{"compound": "clean Cu(111) surface", "system": "band of the Mo-Cl stretch of Cl bonded to Mo (one mode per cell) at the reacting site after the step MoO2Cl2 → MoO2Cl* + Cl*, cell area 0.9 nm²", "method": "DFT (PBEsol)", "remark": "not checked against measurements; the product may have lower forms", "surface-normal component of the infrared intensity per cell [km/mol]": 29}
{"compound": "adsorbate-free RuO2(110)", "system": "ordered monolayer of the sulfonic acid C12H26O3S (R-SO3H → RSO3* + H*, R = dodecyl, H* on a surface anion), 3.4 molecules/nm², 2 per cell", "method": "rev-vdW-DF2", "remark": "not checked against measurements; r2SCAN+rVV10's magnetism here may be an artefact", "work function of the bare surface [eV]": 5.68}
{"compound": "gas-phase dissociative ionization e⁻ + Zr(vinyl)(NMe2)3 → Zr(NMe2)3 + C2H3⁺ + 2 e⁻", "method": "PBE0-D3(BJ)//ωB97X-D3(BJ)", "remark": "not checked against measurements", "thermochemical threshold at 0 K [eV]": 12.15}
{"compound": "O on N's site with added H near the interface of Al2O3 on GaN(0001)", "system": "6.2 Å into the GaN from interface 2, the N face, (000-1), of GaN against Al2O3", "method": "DFT (r2SCAN)", "remark": "one site in one model; the passivant doesn't stay bonded at the defect; not checked against measurements", "energy change upon passivation, with atoms supplied by or released as H2 molecules and the Fermi energy at the center of the GaN bandgap (negative when exothermic) [eV]": 1.31}
{"compound": "monoclinic hafnium(IV) oxide", "space_group": "P2_1/c, no. 14", "system": "vacancy-Ba pair (V_O–Ba_Hf), O site surrounded by 3 Hf atoms averaging 2.08 Å away, m_tot(q = 0) = 0 μB, m_tot(q = -1) = 1 μB", "method": "hybrid DFT (HSE06)", "remark": "the host also self-traps holes; such energies were too low in their lab check", "vertical optical emission energy, defect to valence band, charge -1 before capture [eV]": 3.39}
{"compound": "amorphous SiOₓ with x = 1.75 (modelled as Si40O70)", "system": "one He atom, at one cell's bottleneck, in a ring of 8 Si and 7 O atoms, centred 2.25 Å from the nearest atom of the undisturbed glass, closest contact He to O 2.35 Å", "method": "r²SCAN+rVV10", "remark": "the glass is a bond-switching model", "length of the diffusive jump over the energy barrier [Å]": 4.3, "net displacement of the most displaced host atom in the barrier-crossing event [Å]": 0.1, "E_m of that single hop from its higher-energy site (coarser settings) [eV]": 0.07, "energy barrier for that single jump from its lower-energy side at coarser settings [eV]": 0.26}
{"compound": "clean InP(110) slab", "system": "etch step PF3(g) → F (on 1 In) + PF2 (on 1 P) (PF3 breaking its P-F bond), 1.47 nm² surface cell", "method": "ωB97M-V//r²SCAN+rVV10", "remark": "not checked against measurements", "E_ads of the reactant prior to reaction (more negative = stronger binding) [eV]": -0.41, "ΔE_rxn (separated reactants → product) [eV]": -0.09}
{"compound": "amorphous In-Ga-Zn oxide (In:Ga:Zn = 2:3:1)", "system": "O atom (neighbours Ga at 1.94 Å (which has 4 O), Ga at 2.00 Å (4 O), In at 2.16 Å (6 O), In at 2.52 Å (6 O); 1.98 Å from the defect) at an O vacancy (charge 0; the missing O was bonded to 1 In and 2 Ga; nearest metals In at 1.6 Å, Ga at 1.8 Å, Ga at 2.1 Å, In at 2.9 Å and In at 3.6 Å)", "method": "r²SCAN with half a core hole", "remark": "such values missed their lab check; a learned potential made the glass", "O K-edge XANES onset shift (same atom, with defect minus without) [eV]": -0.02, "O K-edge XAS spectral centroid relative to that of the same atom in the absence of the defect [eV]": 0.03}
{"compound": "Al(C2H5)Br2 on Al-terminated D0₂₃-ZrAl3(110)", "method": "detailed balance with unit sticking on optB88-vdW//rev-vdW-DF2", "remark": "the same calculation in rev-vdW-DF2 missed its lab check on binding energies", "log10 of the desorption rate constant in s⁻¹ at 200 °C": -3.8, "log10 of the desorption rate constant in s⁻¹ at 300 °C": -0.1, "log10 of the desorption rate constant in s⁻¹ at 400 °C": 2.5}
{"compound": "pristine (010) surface of β-Ga2O3", "system": "ordered monolayer of the thiol C4H10S (R-SH → RS* + H*, R = butyl, H* on a surface anion), 2.91 molecules/nm², 2 per cell", "method": "optB88-vdW on rev-vdW-DF2 geometries", "remark": "this kind of calculation missed its lab check; such changes were mostly too negative", "work function shift ΔΦ on coating (vacuum-level step, excluding band bending) [eV]": -1.14}
{"compound": "(-111)-oriented HfF4 surface", "system": "reaction Hf(acac)2* + F* + Hacac(g) → Hf(acac)3* + HF(g) at a top Hf atom (originally bonded to 6 F), 1.78 nm² surface cell", "method": "r²SCAN+rVV10", "remark": "not checked against measurements; a state may be metastable", "ΔE of ligand uptake [eV]": 0.45}
{"compound": "Si–Si bond-breaking reaction of NH2O⁻ with SiH3-SiH3, a cluster model for silicon, in water", "system": "plus 3 explicit H2O, etchant conc. 1 M, proceeding associatively", "method": "LC-ωPBE-D3(BJ)/SMD//B3LYP-D4", "remark": "this method missed its lab check; the change with temperature is unreliable", "base-10 logarithm of the per-bond Eyring rate in s⁻¹ at 80 °C and an etchant concentration of 1 mol L⁻¹": 2.8}
{"compound": "a single Nb adatom at a B step (with a triangular microfacet) of Ru(0001)", "method": "DFT (PBEsol)", "remark": "the same calculation in r2SCAN+rVV10 missed its lab check on metal adatoms", "E_ad at the lower side of the step edge (isolated-atom reference, negative = stable) [eV]": -8.168}
{"compound": "Si3N4 on the polar planes of Al0.25Ga0.75N", "system": "Si atom (bonded to 4 N at 1.71 to 1.87 Å; 1.9 Å from the defect's centre; 1.2 Å into the amorphous Si3N4 from the interface at the N face (000-1) of Al0.25Ga0.75N) at an N dangling bond (backed by two Ga and one Al) (charge -1; 0.7 Å into the Al0.25Ga0.75N from the interface at the N face (000-1) of Al0.25Ga0.75N) in a stack", "method": "PBEsol ΔSCF on HSE06 geometries", "remark": "atoms' shifts narrowly missed their lab check; one small model of the interface; the defect has rebonded away from its first site; the frozen core made Si's shifts 12% too large in test molecules", "ΔE_B(Si 2p) relative to the same atom in the defect-free system [eV]": -0.43, "Si 2p chemical shift due to initial-state effects, relative to the same atom in the defect-free system [eV]": -0.36, "final-state component of the Si 2p CLS vs. the same atom in the defect-free cell [eV]": -0.07}
{"compound": "reaction SiHCl3* → SiCl3* + H* on Ni-terminated δ-Ni2Si(100) (b < a < c) with 22.9 Ni per nm² preadsorbed", "system": "surface cell area 1.05 nm²", "method": "r²SCAN+rVV10//rev-vdW-DF2", "remark": "the same calculation in rev-vdW-DF2 missed its lab check on clean surfaces' barriers; may include the slab's own magnetism; the saddle is mainly another motion than the bond's breaking", "TS energy vs. gas-phase reactant [eV]": -1.08}
{"compound": "oxygen-vacancy complex with 2 hydrogen atoms near the interface of Al2O3-capped 4H-SiC(0001)", "system": "depth 0.8 Å in a-Al2O3 from interface 1, on Si-face 4H-SiC (0001)", "method": "hybrid DFT (HSE06)", "remark": "one site in one model", "net spin magnetic moment in charge state +2 [Bohr magnetons]": 0.00}
{"compound": "4H-SiC", "space_group": "P63mc", "system": "B on Si's site next to Sc on Si's site, in its lowest form at each charge", "method": "hybrid DFT (HSE06)", "remark": "its two charges lie on unlike sites or axes; not checked against measurements", "(0/−) level relative to the valence band maximum [eV]": 0.86, "d(E_T − E_V)/dp, 0/-1 level [meV/GPa]": 17, "linear pressure coefficient of E_CBM − ε(0/-1) [meV/GPa]": -15}
{"compound": "I loss from SiClI3* to give SiClI2* and I* on the Si-terminated (210) facet of HfSi (axis convention b < c < a)", "method": "harmonic transition-state theory on RPBE//rev-vdW-DF2", "remark": "it probably has a faster way to split", "log10 of the reverse rate coefficient in s⁻¹ per surface site at 300 °C, for unit coverages of the reacting species": 2.4, "log10 of the probability of reaction per surface impingement from the gas at 300 °C": 0.0}
{"compound": "rutile (titanium(IV) oxide)", "system": "F-Al pair (F_O–Al_Ti), charge -1, spin 1/2, about C1 symmetry, nucleus: F with 1 Al at 1.91 Å and 2 Ti at 2.18 to 2.20 Å, part of the defect, 4.44 Å from the atom with the most spin", "method": "hybrid DFT (HSE06)", "∫(ρ↑ − ρ↓) dV over the atom's Voronoi cell [electrons]": 0.000}
{"compound": "(2×2) phase of fcc-site O on Ir(111) at 1/4 ML coverage", "system": "Cl atom (bonded to Nb; Cl-Nb 2.28 Å; one of 2 alike) of intact adsorbed NbCl5, at a coverage of 0.98/nm²", "method": "PBEsol ΔSCF on r²SCAN+rVV10 geometries", "remark": "its lab check passed, but had no case like this; partly dissociated, with a bond stretched by over 18%; at best metastable, as a reacted form is lower; a bond of the surface opens", "binding energy of the Cl 2p3/2 photoemission line (zero at the Fermi level, calibrated using one measured line) [eV]": 197.99}
{"compound": "bare Cu2O(111)", "system": "C atom (bonded to 2 H, C and S) of intact adsorbed EtSH, coverage 0.81 per nm²", "method": "r²SCAN on r²SCAN+rVV10 geometries", "remark": "another termination may be more stable; the surface is metastable, as it has a lower form; less sure, as electrons probably drifted into a level that the hole pulls down", "final-state Bader charge of C, including the core-hole charge [e]": -1.09, "increase in the adsorbate's Bader electron population with the core hole (an overestimate of the charge transfer)": 0.34}
{"compound": "hydrogenated amorphous silicon carbonitride (SiCN:H) with 21% H (modelled as Si46N32C26H28)", "system": "reaction Si-H + HCl → Si-Cl + H2 of one molecule with one Si-H bond, at one 1.5 Å bond picked as typical, with the attacked Si bonded to H at 1.50, C at 1.82, C at 1.84 and C at 1.88 Å, and the leaving H to 1 Si", "method": "r²SCAN+rVV10", "remark": "barely checked against measurements; the glass is a bond-switching model; other bonds change too; this glass's gap and easiest reactions may be those of defects; probably about 0.2 eV too low, to judge by coupled cluster on molecules", "barrier height ΔE‡ relative to the infinitely separated molecule and glass [eV]": 1.26, "transition-state energy above the molecule's lowest state beside the bond [eV]": 0.55}
{"compound": "a-Ga-Zn-O (cation ratio Ga:Zn = 2:1)", "system": "O atom (bonded to 2 Ga and 1 Zn; 3.34 Å from the defect) at interstitial H (charge -1; as H on metal; nearest metals Ga at 1.6 Å, Zn at 2.1 Å, Zn at 2.8 Å, Ga at 2.9 Å and Zn at 3.5 Å)", "method": "DFT (r2SCAN)", "remark": "not checked against measurements; a learned potential made the glass; usually not the lowest form at this charge; includes a lasting rearrangement of the glass; without the cell's charged background, about 0.2 eV higher per unit of positive charge; with the core hole its sign may differ", "initial-state chemical shift of the O 1s binding energy from its mean in the defect-free film [eV]": -0.54, "change in the atom's initial-state O 1s binding energy on introducing the defect [eV]": -0.04}
{"compound": "unsaturated bond on a Ga atom bonded to three As atoms, close to the interface of Al2O3 on In0.5Ga0.5As(110)", "system": "1.2 Å into the In0.5Ga0.5As from interface 1, the upper (110) face of In0.5Ga0.5As against Al2O3, total charge +1, reaction: Ga-H + H in a bond of the channel → bare Ga + H2", "method": "DFT (r2SCAN)", "remark": "one path at one site in one model; the bonds that change differ from those named; not checked against measurements", "relative TS energy (reference: neutral dangling bond alone + H2 gas + hole at E_v of In0.5Ga0.5As) [eV]": 0.63, "product-state energy referenced to the neutral dangling bond alone, gaseous H2 and a hole at the valence band edge of In0.5Ga0.5As [eV]": -0.60}
{"compound": "reaction in which H3PO4 cleaves the W–N bond of WO2(OH)-NHWO2OH, a model fragment of an oxidised tungsten nitride surface, in an aqueous medium", "system": "3 additional explicit H₂O, etchant at 1 mol L⁻¹, path starting with binding of the new group at the metal center", "method": "LC-ωPBE-D3(BJ)/SMD//B3LYP-D4", "remark": "this method missed its lab check; includes the metal's uptake of water; the metal may hold too few waters; forms with a further bridge, which can be much lower, were left out", "ΔG of the reactant complex vs. separated reactants (25 °C) [kJ/mol]": -51.4, "Gibbs free energy of the first transition state (W-O bond formation and H transfer) relative to the separated reactants at 25 °C [kJ/mol]": -30.1, "free-energy difference at 25 °C (first intermediate, with the bond intact and a non-water entering group attached to the metal, minus separated reactants) [kJ/mol]": -77.2, "ΔG of TS2 vs. separated reactants (W–O formation, 25 °C) [kJ/mol]": -54.1, "ΔG of the second intermediate vs. separated reactants (bond intact, new ligand other than H2O on the metal, 25 °C) [kJ/mol]": -69.4, "product-complex free energy at 25 °C, referenced to the free reactants [kJ/mol]": -125.3}
{"compound": "4H-SiC (P63mc) with Ti on 1.56% of the C sites (7.6×10²⁰ cm⁻³)", "system": "periodic array of neutral dopants, site beside 4 Si (quasi-cubic), at the undoped r2SCAN lattice, site symmetry m, no spin-orbit coupling", "method": "LAK on r²SCAN geometries", "remark": "not checked against measurements", "E_V(doped) − E_V(undoped) with the host cores aligned [eV]": -0.081, "VBM spectral weight [%]": 87, "Ti contribution to the valence band maximum [%]": 1.3, "doping-induced conduction band edge shift (aligned at the host cores) [eV]": 0.047, "unfolded spectral weight of the conduction band minimum [%]": 66, "Ti-projected weight of the conduction-band edge [%]": 22}
{"compound": "a-In-Ga-O (cation ratio In:Ga = 2:1)", "system": "O atom (bonded to 3 In and 1 Ga at 1.92 to 2.46 Å), defect-free, melt-quenched sample 4", "method": "r²SCAN with semicore states", "remark": "such values missed their lab check; a learned potential made the glass", "¹⁷O C_Q [MHz]": -2.05}
{"compound": "an O vacancy near the interface of SiO2 on Si0.5Ge0.5(001) strained to Si", "system": "0.9 Å into the Si0.5Ge0.5 from interface 1, total charge 0, reaction: Si-Si + H2O → Si-OH + H-Si", "method": "RPBE", "remark": "one path at one site in one model; the bonds that change differ from those named; not checked against measurements", "energy at the top of the minimum-energy path relative to the unreacted neutral site and isolated H2O [eV]": 1.02, "ΔE_FS vs. neutral site + H2O(g) [eV]": -0.28}
{"compound": "the gas-phase reaction MoH2Cp2 + SiH(OSiH3)3 → MoH(Si(OSiH3)3)Cp2 + H2", "system": "second reactant: a molecular model of a hydride; surface modeled: silica", "method": "r²SCAN-D4//ωB97X-D3(BJ)", "remark": "not checked against measurements", "ΔH_r(T = 298 K) [kJ/mol]": -42.1}
{"compound": "In replacing Hf near the interface of an amorphous HfO2 layer on amorphous InGaZnO4", "system": "d = 0.4 Å from interface 1 into a-HfO2, local coordination 6 × O", "method": "DFT (r2SCAN)", "remark": "one site in one model; shallow levels aren't counted; includes a wider rearrangement of the stack", "equilibrium trap charge state with E_F at E_v of a-InGaZnO4 [e]": 1, "q at E_F = E_CBM of amorphous InGaZnO4 [e]": -1}
{"compound": "an SnS-type monolayer of PbGeS2 (Ge and S above, Pb and S below)", "system": "in a form with no polar shift, on its own relaxed lattice", "method": "DFT (PBEsol)", "remark": "not checked against measurements", "E_tot w.r.t. the polar form [meV per 4-atom cell]": 87.82}
{"compound": "the gas-phase dissociative ionization e⁻ + PCl2(NiPr2) → PCl(NiPr2)⁺ + Cl + 2 e⁻", "method": "ωB97M-V//ωB97X-D3(BJ)", "remark": "not checked against measurements", "thermochemical threshold at 0 K [eV]": 9.88}